Compound & Space group & Theory & Conduction-band density of states effective mass [m_0] & Electron effective mass in the lightest direction [m_0] & m*$_{e}$ along the heaviest axis [m_0] & Energy of the next band above the CBM at the same k-point, relative to the CBM [eV] & DOS effective mass m$_{d}$* for holes [m_0] & m$_{h}$* along the lightest direction [m_0] \\
\hline
cubic Bi$_{2}$HgS$_{4}$ & Fd$\bar{3}$m, No. 227 & r²SCAN+D4 & 0.101 & 0.108 & 0.108 & 2.04 & 6.164 & 1.62 \\
rhombohedral Cs$_{3}$TlCl$_{4}$ & R3m, No. 160 & r2SCAN & 1.353 & 1.217 & 1.263 & 0.10 & 0.864 & 0.921 \\
tetragonal SrCu$_{2}$O$_{2}$ & I4$_{1}$/amd, No. 141 & r²SCAN+rVV10 & 0.34 & 0.31 & 0.48 & 0.14 & 3.24 & 1.29 \\
α-Al$_{2}$O$_{3}$ & R$\bar{3}$c, No. 167 & r2SCAN & 0.40 & 0.39 & 0.42 & 3.00 & 5.59 & 2.15 \\
monoclinic Tl$_{2}$Ti$_{2}$O$_{5}$ & C2/m, No. 12 & r2SCAN & 0.89 & 0.46 & 0.76 & 0.98 & 5.37 & 1.01 \\
monoclinic SrAl$_{4}$O$_{7}$ & C2/c, No. 15 & r2SCAN & 0.44 & 0.42 & 0.45 & 2.68 & 6.55 & 0.69 \\
triclinic PtRhSI$_{5}$ & P$\bar{1}$, No. 2 & r²SCAN+rVV10 & 1.99 & 0.66 & 3.99 & 0.41 & 2.31 & 0.83 \\
trigonal BiSI & P3m1, No. 156 & r²SCAN+rVV10 & 1.83 & 1.25 & 1.88 & 0.71 & 5.35 & 0.85 \\